Q: What does r2SCAN ΔSCF on r2SCAN+rVV10 geometries give for an N atom (in H3N2; bonded to H and N, and to 2 Ru of the surface) of the adsorbed product of the step N2H4 → NHNH2* + H* (N2H4 dissociates at a bond to H) on adsorbate-free Ru(0001) (adsorbed at an areal density of 0.99/nm²) (remark: not checked against measurements; the product may have lower forms)?
A: The E_B(N 1s) + Φ(adsorbate-free surface) − E_B(N 1s, N bonded to 2 H and N in N2H4 gas) is -1.69 eV, the initial-state part of the N 1s XPS chemical shift relative to nitrogen with 2 H and one N as bonded neighbors in N2H4 vapor (work function of the surface before adsorption added) is 2.61 eV and the screening contribution to the N 1s binding energy shift with respect to N bound to 2 H and N in gaseous N2H4 (adsorbate-free surface work function added) is -4.30 eV.

Q: What does PBEsol ΔSCF on HSE06 geometries give for an N atom (bonded to 2 Si at 1.73 Å and 1 Ga at 1.91 Å; 3.7 Å from the defect's centre; 1.2 Å into the amorphous Si3N4 from the interface at the metal face (0001) of Al0.25Ga0.75N) at interstitial H (charge -1; 0.9 Å into the amorphous Si3N4 from the interface at the metal face (0001) of Al0.25Ga0.75N) in a stack of Al0.25Ga0.75N/Si3N4 heterostructure formed on the polar surfaces of Al0.25Ga0.75N (remark: atoms' shifts narrowly missed their lab check; one small model of the interface; a bond of the stack has broken; includes this model's interface dipole)?
A: The shift in the nitrogen 1s core-electron binding energy from its mean inside the pristine Al0.25Ga0.75N is -0.71 eV, the initial-state part of ΔE_B(N 1s) w.r.t. the mean E_B of interior sites in Al0.25Ga0.75N with the defect absent is -1.16 eV and the final-state contribution to the N 1s binding-energy shift relative to the mean line inside defect-free Al0.25Ga0.75N is 0.45 eV.

Q: What does PBEsol ΔSCF on r2SCAN geometries give for a complex of a Si-for-B substitution and a N vacancy defect in zinc-blende BN (charge +2, atom: N with 3 B at 1.56 to 1.59 Å and 1 Si at 1.74 Å, 1.7 Å from the defect) (remark: such values missed their lab check)?
A: The N 1s XPS chemical shift relative to the defect-free host is 1.25 eV.

Q: What does PBEsol ΔSCF on r2SCAN+rVV10 geometries give for an N atom (in C2H8NSi; bonded to 2 C and Si, and to Zn of the surface) of reacted SiH3(NMe2) (split into C2H8NSi (on O and Zn) and H (on Ga)) on pristine surface of amorphous InGaZnO4 (adsorbed at an areal density of 0.86/nm²) (remark: not checked against measurements; one small patch, and a learned potential made the glass; other products may be lower)?
A: The core-level N 1s binding-energy shift (relative to N bonded to 2 C and Si in gaseous SiH3(NMe2)) is 1.08 eV.

Task: estimate the PBEsol ΔSCF on r2SCAN+rVV10 geometries result for an N atom (bonded to C and N, and to Al of the surface) of intact adsorbed 1,2,4-triazole on amorphous Al2O3 with 7.2 OH groups/nm² (adsorbed at an areal density of 0.90/nm²) (remark: not checked against measurements; one small patch, and a learned potential made the glass; the surface is metastable, as it has a lower form).
Answer: core-level N 1s binding-energy shift (relative to N bonded to C and N in gaseous triazole) 0.20 eV

Task: estimate the r2SCAN ΔSCF on r2SCAN+rVV10 geometries result for an N atom (bonded to 2 N, and to Cu of the surface) of intact adsorbed benzotriazole on adsorbate-free Cu(111) (adsorbed at an areal density of 1.14/nm²) (remark: not checked against measurements).
Answer: core-level N 1s binding-energy shift (relative to N bonded to 2 N in gaseous benzotriazole, after adding the adsorbate-free surface's work function) -1.27 eV, initial-state part of the N 1s shift (relative to N bonded to 2 N in gaseous benzotriazole, after adding the adsorbate-free surface's work function) 2.41 eV and final-state (screening) part of the N 1s shift (relative to N bonded to 2 N in gaseous benzotriazole, after adding the adsorbate-free surface's work function) -3.68 eV

Q: What does r2SCAN ΔSCF on r2SCAN+rVV10 geometries give for an N atom (bonded to 2 H and N, and to Ir of the surface; one of 2 alike) of intact adsorbed N2H4 on adsorbate-free Ir(111) (adsorbed at an areal density of 0.98/nm²) (remark: not checked against measurements)?
A: The E_B(N 1s) + Φ(adsorbate-free surface) − E_B(N 1s, N bonded to 2 H and N in N2H4 gas) is 0.90 eV, the initial-state part of the N 1s XPS chemical shift relative to nitrogen with 2 H and one N as bonded neighbors in N2H4 vapor (work function of the surface before adsorption added) is 4.74 eV and the screening contribution to the N 1s binding energy shift with respect to N bound to 2 H and N in gaseous N2H4 (adsorbate-free surface work function added) is -3.84 eV.

Q: What does RPBE ΔSCF on r2SCAN+rVV10 geometries give for an N atom (in C2H6N; bonded to 2 C, and to 2 W of the surface) of reacted Ta(NMe2)5 (split into C8H24N4Ta (on W) and C2H6N (on W)) on adsorbate-free W(110) (adsorbed at an areal density of 0.88/nm²) (remark: not checked against measurements; other products may be lower)?
A: The N 1s core-level shift with respect to the mean of the nonequivalent N sites bound to 2 C and Ta in gaseous PDMAT after adding the adsorbate-free surface's work function is 0.85 eV.

Q: What does r2SCAN ΔSCF on r2SCAN+rVV10 geometries give for an N atom (bonded to N, and to Co of the surface) of intact adsorbed N2 on clean CoSi2(111) with the surface stacking sequence Si/Co/Si (adsorbed at an areal density of 0.91/nm²) (remark: not checked against measurements)?
A: The N 1s core-level shift vs. N-bonded N in gaseous N2 (adsorbate-free surface work function added to the binding energy) is -4.12 eV, the initial-state contribution to the N 1s core-level shift relative to N bonded to N in gas-phase N2 (work function of the adsorbate-free surface added) is 1.38 eV and the N 1s binding-energy shift due to final-state effects (relative to N bonded to N in N2 gas, with the adsorbate-free surface's work function added) is -5.50 eV.

Q: What does HSE06 ΔSCF on r2SCAN geometries give for P on Al's site in wurtzite AlN (P63mc) (charge -2, atom: N with 1 P at 1.85 Å and 3 Al at 1.85 to 1.90 Å, 1.8 Å from the defect) (remark: such values missed their lab check)?
A: The N 1s XPS chemical shift relative to the defect-free host is -0.72 eV.

Q: What does PBEsol ΔSCF on r2SCAN geometries give for a vanadium-for-Si substitution in β-Si3N4 (charge +1, atom: N with 2 Si at 1.77 Å and 1 V at 1.80 Å, 1.8 Å from the defect) (remark: such values missed their lab check; less sure, as charge may have moved towards the hole)?
A: The N 1s core-level shift relative to the same site in the perfect crystal is 0.68 eV and the N 1s core-level shift with respect to the site-averaged pristine bulk value is 0.78 eV.

Task: estimate the r2SCAN ΔSCF result for a complex of a F-for-O substitution and N in an interstitial position in monoclinic HfO2 (charge 0, on the O site with 3 Hf at 2.04 to 2.14 Å, atom: N with 1 O at 1.51 Å and 3 Hf at 2.10 to 2.15 Å, part of the defect) (remark: such values missed their lab check).
Answer: N 1s core-level shift with respect to N_O in the -1 charge state 2.31 eV, initial-state contribution to the N 1s core-level shift relative to substitutional N on the O site in charge state -1 1.95 eV and core-hole screening contribution to the N 1s binding-energy shift with respect to substitutional N_O with charge -1 0.36 eV

Task: estimate the PBEsol ΔSCF on r2SCAN geometries result for a complex of a B-for-Ga substitution and a native Ga interstitial in alpha-GaN (charge +1, atom: N with 1 B at 1.27 Å and 3 Ga at 2.05 to 2.08 Å, 1.3 Å from the defect) (remark: such values missed their lab check).
Answer: N 1s XPS chemical shift relative to the defect-free host 1.37 eV

Q: What does HSE06 ΔSCF on r2SCAN geometries give for a C-for-N substitution in Si2N2O (Cmc2_1, no. 36) (charge +1, atom: N with 3 Si at 1.72 to 1.76 Å, 2.8 Å from the defect) (remark: such values missed their lab check; less sure, as charge may have moved towards the hole)?
A: The N 1s XPS chemical shift relative to the defect-free host is 0.79 eV.

Task: estimate the r2SCAN ΔSCF on r2SCAN+rVV10 geometries result for an N atom (in C9H27N3Sn; bonded to H, 2 C and Sn; donating an H bond to O) of reacted Sn(iPr)(NMe2)3 (turned into C9H27N3Sn (with H2 from the slab, on O)) on (101) surface of α-cristobalite SiO2 with a single-silanol density of 4.9 nm⁻² (adsorbed at an areal density of 0.61/nm²) (remark: not checked against measurements; other products may be lower).
Answer: core-level N 1s binding-energy shift (relative to N bonded to 2 C and Sn in gaseous Sn(iPr)(NMe2)3) 2.62 eV, initial-state part of the N 1s shift (relative to N bonded to 2 C and Sn in gaseous Sn(iPr)(NMe2)3) 3.00 eV and final-state (screening) part of the N 1s shift (relative to N bonded to 2 C and Sn in gaseous Sn(iPr)(NMe2)3) -0.38 eV

Task: estimate the PBEsol ΔSCF on r2SCAN geometries result for an N atom (bonded to 4 Ti at 1.96 to 2.05 Å; 4.7 Å from the defect's centre; in the electrode's outer plane) at Al on Ti's site (2.0 Å into the amorphous Al2O3 from the electrode's outer plane) in a stack of metal-insulator-metal stack (amorphous Al2O3, TiN(001) electrodes, O excess of 5.2 atoms/nm²) (remark: atoms' shifts narrowly missed their lab check; one small model of the interface; the stack has a lower, rebuilt form; includes a wider rearrangement of the stack; atoms move off their sites).
Answer: N 1s chemical shift relative to the same atom in the absence of the defect -0.33 eV, initial-state N 1s binding energy shift relative to the same atom in the defect-free structure -0.43 eV and final-state contribution to the N 1s core-level shift relative to the same atom without the defect 0.10 eV